Simulation summary

- Na3Ca2Cl7 [Cmc21, #36]: DFT-HSE06 calculated VBM–CBM gap 6.6 eV
- beta-Nb2N: DFT-r2SCAN crystal density 8.21 g/cm³, energy relative to the most stable decomposition products -150 meV atom⁻¹, cohesive energy 6.92 eV/atom, DOS at E_F 0.37 per eV per atom; vs expt.: Nb2N (β, hexagonal, L'3 type, P63/mmc): density = 8.33 g/cm³ (directly measured density)
- Ga4V2O9 [P-3c1, #165]: DFT-r2SCAN crystal density 5.91 g/cm³, energy relative to the most stable decomposition products 47 meV atom⁻¹, cohesive energy 5.31 eV/atom
- YSc2Te [Cmcm]: r2SCAN+rVV10 (remark: the magnetic order is undecided) magnetization M 0.2 μB/atom
- CuAlTe2 [I-42d], temperature: 600, bands: hse06, carriers: holes, doping: 19: phonons at Γ and the response to a field (r2SCAN+rVV10) AMSET input static dielectric constant ε_0 10.1, effective POP energy 36 meV
- Y5S4Br [I4/m, #87]: isotropic Eliashberg theory in r2SCAN T_c (isotropic Migdal–Eliashberg) 6.5 K
- lambda-LaBO3, (101) surface plane: r2SCAN+rVV10 ionization energy 5.7 eV
- ZrTi4N2 [R-3m, #166]: DFT-r2SCAN ΔH_f -1.2 eV/atom
- Zr3GeO8 [I-42m, #121]: a calculation of effective masses (r2SCAN on HSE06's structure, without spin-orbit coupling) electron DOS mass 2.72 m0, hole DOS mass 4.14 m0, avg. m_h* 2.62 m0, minimum interband spacing to the next-higher band over near-edge electron states 0.00 eV, effective electron mass m_n* in the direction of lowest mass 1.13 m0, maximum directional electron effective mass 3.84 m0
- half-Heusler TiPtGe [F-43m, #216]: first-order quasi-harmonic phonons in HSE06 (with r2SCAN's k-mesh correction) HSE06 volume at 300 K including vibrational effects 17.49 Å³ per atom, HSE06 share of the thermal expansion from γ > 0 modes offset by γ < 0 modes at 300 K 0.00 %
- MgV3O8 [P21/c, #14]: Boltzmann equation in r2SCAN+U average frequency-normalised phonon broadening at 300 K from r2SCAN+U Boltzmann transport calculations 3.50 %
- Dy2O2Te [I4/mmm, #139]: HSE06, of the electrons alone, at long wavelengths Δn 0.306, optical index n 2.485
- RbAs [P212121, #19]: Boltzmann equation in r2SCAN relative coherence contribution to the lattice thermal conductivity at 300 K (BTE, r2SCAN) 20.79 %, highest-to-lowest directional ratio of lattice thermal conductivity κ_l at 300 K obtained by solving the BTE with r2SCAN force constants 1.95, minimum principal component of κ_ph(300 K) from the BTE at the r²SCAN level 0.39 W/m·K, mean relative phonon linewidth at 300 K (BTE, r2SCAN) 3.77 %, average κ_L at 300 K (BTE, r2SCAN) 0.52 W/m·K
- Cu2MnAl Heusler alloy [Fm-3m]: DFT-r2SCAN middle principal plasma frequency normalised by the highest 1, planar-surface α_s 35 %, daylight transmittance at a film thickness of 10 nm 57 %, −ε′/ε″ (633 nm) 1.33, R(633 nm) 70 %, polarization-dependent reflectance difference (633 nm) 0 points
- BaZn2O3 [Immm, #71]: DFT-HSE06 lattice contribution to the a-axis thermal conductivity at 300 K (HSE06 + BTE) 4.08 W/m·K, b-axis lattice thermal conductivity at 300 K (HSE06, phonon BTE) 3.70 W/m·K, phonon thermal conductivity along c at 300 K from Boltzmann transport calculations with the HSE06 hybrid functional 3.76 W/m·K, κ-weighted median phonon MFP (HSE06, BTE, 300 K) 18.6 nm, average isotopically pure lattice thermal conductivity at 300 K (BTE, HSE06) 3.87 W/m·K, 4ph share of the total scattering rate of heat-carrying phonons at 300 K (HSE06 phonon BTE) 9.0 %
- CaGa2P2 [P63/mmc, #194]: r2SCAN+rVV10 lattice thermal conductivity along the a axis at 300 K from the Boltzmann transport equation with r2SCAN 11.49 W/m·K, κ_L along b at 300 K (r2SCAN, phonon BTE) 11.49 W/m·K, r2SCAN BTE lattice thermal conductivity along c at 300 K 8.33 W/m·K, Λ_50 at 300 K (phonon BTE, r2SCAN) 51.5 nm, mean κ_lat at 300 K with no phonon–isotope scattering (r2SCAN phonon BTE) 10.70 W/m·K, proportion of heat-carrying phonon scattering due to four-phonon interactions in an r2SCAN BTE calculation at 300 K 4.8 %
- Y2Au2In [P4/mbm]: DFT-r2SCAN calculated VBM–CBM gap 0.0 eV
- BaGa [R-3m, #166]: r2SCAN+rVV10 a-axis plasma energy ħω_p 1.60 eV, plasma frequency ω_p along b 1.60 eV, c-axis plasma frequency 1.46 eV, maximum plasma frequency over all directions 1.60 eV
- Y2PdSb2 [P-4m2, #115]: r2SCAN+rVV10 magnetization M 0.0 μB/atom
- Cu2ZnSnTe3Se [Cm, #8]: DFT-r2SCAN (remark: with spin-orbit coupling) energy relative to the most stable decomposition products 41 meV atom⁻¹
- ordered Hf0.5Zr0.5 [P-6m2, #187], (21-30) surface plane: DFT-r2SCAN surface energy γ 2.1 J m-2
- MgHgZn2S4 [I-42m]: DFT-r2SCAN shear modulus of elasticity 25 GPa, Young's modulus E 66 GPa
- BaSnS2 [P21/c, #14]: DFT-HSE06 calculated VBM–CBM gap 2.3 eV; vs expt.: band gap = 2.4 eV (monoclinic)
- AgHg6F12 [R-3]: DFT-r2SCAN magnetization M 0.0 μB/atom
- chalcostibite-type CuSbSe2: HSE06+D3 magnetization M 0.0 μB/atom
- Ca3MoO6 [P21/c, #14]: DFT-HSE06 calculated smallest direct gap 4.00 eV
- Sc4TiN5 [I4/mmm, #139], (110) surface plane: DFT-r2SCAN vacuum work function 2.6 eV
- Ca3Ga4O9 [Cmm2, #35]: MPB, on r2SCAN with the gap of HSE06 minimum center-to-center spacing of two waveguides at a wavelength of 450 nm 1110 nm
- HoPtAl [Pnma, #62]: DFT-r2SCAN crystal density 11.13 g/cm³, energy relative to the most stable decomposition products -74 meV atom⁻¹, DOS at E_F 0.42 per eV per atom
- LaAgO2 [R-3m]: DD-RSH-CAM with spin-orbit coupling calculated VBM–CBM gap 5.1 eV
- Ga2AlN3 [Cmc21, #36]: a calculation of effective masses (r2SCAN on HSE06's structure, without spin-orbit coupling) electron DOS mass 0.25 m0, hole DOS mass 2.37 m0, avg. m_h* 1.62 m0, minimum interband spacing to the next-higher band over near-edge electron states 2.27 eV, effective electron mass m_n* in the direction of lowest mass 0.24 m0, maximum directional electron effective mass 0.26 m0
- Na3Cu2FeO6 [C2/m, #12]: r2SCAN+U largest atom-resolved magnetic moment 4.01 μB, saturation magnetisation μ_0M_s 0.00 T, ferromagnetic stabilization energy relative to the lowest competing magnetic order -2 meV per magnetic atom